Simulation summary

When Li4CuCl5 (I4/m) is calculated with r2SCAN+rVV10, the magnetization M is 0.0 Bohr magnetons per atom.

We ran r²SCAN on BaMgGa2C6 (P6mm) and found that its crystallographic density Dx is 4.29 g/cm^3, its energy above the convex hull of competing phases is 51 meV/atom, its energy of cohesion is 5.65 eV atom⁻¹ and its N(EF) is 0.22 per eV per atom.

When CoTaTe2 (P2_1/c) (compare: structure) is calculated with LDA against the same structure, the ΔE (LDA) relative to the lower-lying structure reported for this attempt is 55 meV/atom.

We ran r²SCAN on Tm3Cu4Si4 (Immm) and found that its crystallographic density Dx is 8.19 g/cm^3, its energy above the convex hull of competing phases is -11 meV/atom and its N(EF) is 0.20 per eV per atom.

When LaBi2O4Br (P4/mmm) is calculated with r2SCAN+D4, the magnetization M is 0.0 Bohr magnetons per atom.

When LaSbOSe2 (P4/nmm) is calculated with r2SCAN+rVV10, the crystallographic density Dx is 6.02 g/cm^3, the energy above the convex hull of competing phases is -20 meV/atom, the energy of cohesion is 4.92 eV atom⁻¹ and the N(EF) is 0.01 per eV per atom.

When montroydite (HgO) is calculated with HSE, the computed minimum direct band gap is 2.86 eV.

We ran GGA-PBE on SrLu4Rh5 (P4/mmm) and found that its crystallographic density Dx is 10.87 g/cm^3, its energy above the convex hull of competing phases is 23 meV/atom, its energy of cohesion is 5.46 eV atom⁻¹ and its N(EF) is 0.39 per eV per atom.

When BaCa(NO3)4 (I-4) is calculated with r²SCAN, the computed bandgap energy is 3.9 eV.

We ran GGA-PBEsol on ScW2 (Fd-3m) and found that its formation energy from the elements is 0.1 eV atom⁻¹.

When LiRe2Al3 (P4/mmm) is calculated with r2SCAN+rVV10, the magnetization M is 0.1 Bohr magnetons per atom.

When Ca2TiSnO6 (P2_1/c) is calculated with r²SCAN, the V/N is 12 Å³/atom.

When CuGaO2:Mg ([Mg] = 10^20.5 cm⁻³, growth temperature 650 °C, anion share 0.55, Cu share 1) is calculated with VASP (PBEsol), the log₁₀ of the hole density in cm⁻³ is 19.44 and the log10 of the compensating charge concentration in cm⁻³ is 14.38.

We ran r²SCAN on ordered NaBr0.2Cl0.8 (I4/mmm) and found that its formation energy from the elements is -2.0 eV atom⁻¹.

When Hf (P6/mmm) is calculated with r²SCAN, the magnetization M is 0.0 Bohr magnetons per atom.

When ZrBe4Al8H (I4/mmm) (no spin) is calculated with r²SCAN, the V/N is 13 Å³/atom.

We ran GGA-PBE on the (001) CsAu2Ge2 surface (Cmcm) (another termination) and found that its E_surf is 0.3 J m⁻².

When BaLa4Y5 (P-6m2) is calculated with GGA-PBE, the maximum magnetic moment on an individual atom is 0.11 μ_B, the magnetic polarization J is 0.01 T, the absolute value of the spin polarization at EF is 5 % and the energetic preference for ferromagnetism over the lowest-lying alternative ordering is 1 meV per magnetic atom.

We ran r²SCAN on the (100) half-Heusler LaPdBi surface and found that its E_vac − E_VBM is 3.6 eV.

We ran GGA-PBEsol on Dy5Pd2Bi (I4/mcm) (compare: mixture) (remark: 4f levels left out) and found that its GGA-PBEsol atomic volume is 25.03 Å³/atom and its E_form at the PBEsol level is -0.715 eV atom⁻¹.

We ran r²SCAN on Gd3Y2Pt2Sb (I-42m) and found that its formation energy from the elements is -1.1 eV atom⁻¹.

We ran r²SCAN on Na4MgMo3O12 (Ia-3) and found that its magnetization M is 0.0 Bohr magnetons per atom.

We ran r²SCAN on RuAl3 (P6_3/mmc) and found that its crystallographic density Dx is 4.96 g/cm^3, its energy above the convex hull of competing phases is 14 meV/atom, its energy of cohesion is 4.85 eV atom⁻¹ and its N(EF) is 0.24 per eV per atom.

We ran r²SCAN on YThN2 (I4_1/amd) and found that its magnetization M is 0.0 Bohr magnetons per atom.

We ran r²SCAN on Mg2Zr2Nb3B12 (R-3m) and found that its V/N is 10 Å³/atom.

When the (210) Ba2PdAu surface (Fm-3m) is calculated with r²SCAN, the E_surf is 0.6 J m⁻².

We ran r²SCAN on Hf2NiPt5 (P-62m) and found that its magnetization M is 0.0 Bohr magnetons per atom.

We ran r2SCAN+rVV10 on Cs6PdAu2 (P-31m) and found that its crystallographic density Dx is 3.67 g/cm^3, its energy above the convex hull of competing phases is 92 meV/atom, its energy of cohesion is 1.92 eV atom⁻¹ and its N(EF) is 0.53 per eV per atom.

When Ca2CdN2 (I4/mmm) is calculated with r2SCAN+rVV10, the magnetization M is 0.0 Bohr magnetons per atom.

When BP:Ge ([Ge] = 10^18.5 cm⁻³, growth temperature 1100 °C, anion share 1) is calculated with our DFT code (r2SCAN), the log₁₀ of the hole density in cm⁻³ is 17.61, the log10 of the compensating charge concentration in cm⁻³ is 18.01, the base-10 logarithm of the equilibrium solubility in cm⁻³ is 15.91 and the supersaturation (μ − μ_sat) is 0.712 eV.

When TiSe3 (P21/m) is calculated with r2SCAN+rVV10, the magnetization M is 0.0 Bohr magnetons per atom.

We ran r²SCAN on LaIrAl (Pnma) and found that its V/N is 21 Å³/atom.